DFT (r2SCAN) predicts that orthorhombic ZnCPN (space group Fdd2, orthorhombic) has an average electron effective mass of 0.65 m0.

HSE12 predicts that the (001) surface of ullmannite-type IrSbSe (space group P213) (12.4 Å film) has a calculated direct band gap of 1.203 eV.

hybrid DFT (HSE06) predicts that a neutral iridium monovacancy in orthorhombic IrCa$_{2}$Sr (space group Cmcm, orthorhombic) (24-site supercell, all Δμ = 0 relative to the elemental phases) (remark: doubtful: it includes the strain energy of another functional's geometry) has a formation enthalpy of 1.1 eV.

DFT (r2SCAN) gives trigonal Al$_{3}$GaIn$_{2}$P$_{6}$ (space group P3m1, trigonal) a lattice constant a of 3.955 Å and a unit-cell parameter c of 19.59 Å.

PET-OMat-S (machine-learned potential) predicts that molybdenum on the scandium site (14-fold site) in orthorhombic Sc$_{5}$Ge$_{3}$ (space group Fmmm, orthorhombic) (sublattice concentration 1/20) has a ΔE$_{sub}$ of 1.1 eV.

optB88-vdW predicts that the (110) face of tetragonal CuPt$_{4}$Co$_{3}$ (space group P4/mmm, tetragonal) (t$_{film}$ = 5.7 Å) has an electronic DOS in a window of about ±0.2 eV centered on the Fermi energy of 1.457 states/eV per atom, a spin polarization P close to the Fermi level of -63.55 % and a maximum site-projected spin moment of 2.069 μ_B.

vdW-DF2 predicts that a neutral Hf-on-Zr antisite in Hf2ZrAgN (space group P4/mmm) (30-atom cell, from the pure elements) (remark: doubtful: it includes the strain energy of another functional's geometry) has a formation enthalpy of 0.0 eV.

HSEsol predicts that Lu4Co2Sn5 (space group C2/m) has a calculated band gap of 0.0 eV.

LMBJ predicts that indium on the lead site in rhombohedral K$_{2}$H$_{6}$PbO$_{6}$ (space group R-3, rhombohedral) (sublattice concentration 1/4) has a net μ$_{spin}$ per cell of 1 μ_B and a maximum site-projected spin moment of 0.170 μ_B.

hybrid DFT (HSE06) predicts that O substituting for F (2-fold site) in RbKAlF5 (space group Pmmm) (1 in 20) has a calculated largest energy gap near the Fermi level of 3.863 eV, a calculated gap between the highest occupied and lowest unoccupied levels of 3.464 eV, a net μ$_{spin}$ per cell of 1 μ_B and a maximum site-projected spin moment of 0.810 μ_B.

LDA+SOC predicts that the (100) surface of CeRh2Ge2 (space group I4/mmm) (6.2 Å film) (remark: doubtful: it includes the strain energy of another functional's geometry) has an E$_{surf}$ of 1.9 J m⁻².

HSE06+D3(BJ) predicts that V substituting for Nb (4-fold site) in Nb2W2S5Te3 (space group Pm) (1 in 4) (remark: doubtful: it includes the strain energy of another functional's geometry) has a ΔE$_{sub}$ of 0.0 eV.

BEEF-vdW predicts that the (001) surface of Ta2RuPt (space group C2/m) (14.5 Å film) has an electronic DOS in a window of about ±0.2 eV centered on the Fermi energy of 0.857 states/eV per atom.

HSE12 predicts that a neutral Al-on-Nb antisite (next to 1 C and 3 N) in Nb3AlC2N2 (space group P3m1) (32-atom cell) has an electronic DOS in a window of about ±0.4 eV centered on the Fermi energy of 0.193 states/eV per atom.

rev-vdW-DF2 predicts that the (0001) face of rhombohedral Ir$_{3}$Ta (space group R-3m, rhombohedral) (t$_{film}$ = 11.1 Å) (remark: doubtful: it includes the strain energy of another functional's geometry) has an E$_{surf}$ of 3.0 J m⁻².

DFT (r2SCAN) predicts that RbSiH3 (space group P21/m) has an average electron effective mass of 0.70 m0.

rigid-ion Morse (force field) gives the (001) surface of Ba2GeO4 (space group I4/mmm) (6.5 Å film) an E$_{surf}$ of 0.6 J m⁻².

DFT-PBEsol predicts that hexagonal AlTaTi (space group P6$_{3}$/mmc, hexagonal) has a volume of 16 Å3/atom.

PET-OMAD-S (machine-learned potential) predicts that the (100) face of monoclinic InTi$_{3}$N (space group C2/m, monoclinic) (t$_{film}$ = 13.3 Å) has an E$_{surf}$ of 1.6 J m⁻².

DFT (LDA) gives antiperovskite PbLa$_{3}$C an electronic DOS in a window of about ±0.4 eV centered on the Fermi energy of 0.536 states/eV per atom.

DFT (r2SCAN) gives a neutral calcium monovacancy in orthorhombic PtMg$_{2}$Ca (space group Pnma, orthorhombic) (supercell of 32 atoms) a mean outward relaxation of the nearest neighbours around the defect of -0.046 Å and a largest host-atom relaxation distance of 0.165 Å.

PET-OMAD-S (machine-learned potential) gives a neutral native titanium interstitial in trigonal VTi$_{9}$Si$_{6}$ (space group P312, trigonal) (32-site supercell, all Δμ = 0 relative to the elemental phases) a formation enthalpy of 2.1 eV.

DFT (LDA) gives orthorhombic InAlSc$_{4}$N$_{6}$ (space group Cmmm, orthorhombic) (remark: doubtful) an average electron effective mass of 0.24 m0.

DFT (r2SCAN) predicts that hexagonal MoNbC$_{2}$ (space group P-62m, hexagonal) has a B$_{0}$ of 317 GPa.

r²SCAN+rVV10 gives phosphorus on the tellurium site (site 1 of 4) in rhombohedral GeSc$_{2}$Te$_{4}$ (space group R3m, rhombohedral) (6.25% P doping) an electronic DOS in a window of about ±0.4 eV centered on the Fermi energy of 0.225 states/eV per atom.

DFT (LDA) gives the (10-11) face of trigonal Cs$_{3}$Bi$_{2}$Cl$_{9}$ (cesium nonachlorodibismuthate) (space group P321, trigonal) (t$_{film}$ = 10.8 Å) (remark: doubtful: it includes the strain energy of another functional's geometry) an E$_{surf}$ of 0.2 J m⁻².

DFT (LDA) predicts that Ta substituting for Pb in β-PbO (space group Pbcm) (1 in 16) has a calculated gap between the highest occupied and lowest unoccupied levels of 0.000 eV.

DFT (LDA) predicts that a neutral Cu interstitial in Si2GeSn (space group P1) (32-atom cell, from the pure elements) (remark: doubtful: it includes the strain energy of another functional's geometry) has a formation enthalpy of 1.1 eV.

r²SCAN+rVV10 predicts that a neutral Pd-on-Fe antisite (site 4 of 4) in Fe15Pd (space group Pm-3m) (32-atom cell, Fe-rich) has a formation enthalpy of 0.2 eV.

BEEF-vdW predicts that a (110) film of MgPdAuZn (about 13 Å thick, with Cu for the outermost Au) has an electronic DOS in a window of about ±0.2 eV centered on the Fermi energy of 0.392 states/eV per atom.

DFT-PBEsol predicts that a neutral tin monovacancy in cubic SnNi$_{4}$U (space group F-43m, cubic) (24-site supercell, all Δμ = 0 relative to the elemental phases) has a formation enthalpy of 0.4 eV.

DFT-PBEsol gives monoclinic VCaAs$_{2}$O$_{8}$ (space group C2/m, monoclinic) a volume of 13 Å3/atom.